Calculated properties

InGaZnO₄ in P2/m, substitutional manganese on the gallium site, Ga and Zn ordered in rows, charge 0, spin 2, about Cs symmetry, nucleus: Ga with 5 O at 1.90 to 2.08 Å, 3.03 Å from the atom with the most spin / DD-PBE0 on HSE06 geometries / ⁶⁹Ga quadrupole coupling constant: 9.87 MHz / integrated spin magnetization in the atom's Voronoi volume: 0.004 electrons
amorphous SiO₂ bearing 4.1 OH groups per square nanometer, C atom (in a molecule with no bond to the surface; bonded to 3 H and C; one of 2 alike) of intact adsorbed iPrOH, areal coverage of 0.69 per square nanometer / r2SCAN+rVV10 (remark: one small patch, and a learned potential made the glass; the surface is metastable, as it has a lower form) / carbon–hydrogen bond length: 1.09 angstrom / internuclear distance of the carbon-carbon bond: 1.52 angstrom / vertical offset Δz from the highest non-H atom of the pre-adsorption surface: -0.5 angstrom
hydroxylated (001)-oriented monoclinic HfO₂ with 7.6 bridging OH nm⁻², plus 3.8 adsorbed HCl nm⁻², simulation cell with a 1.05 nm² cross-section parallel to the surface / r2SCAN+rVV10 / Q_Bader (mean) of added H bound to 1 O: 0.63 e / mean H-O bond length for added hydrogen bonded to 1 O: 0.967 angstrom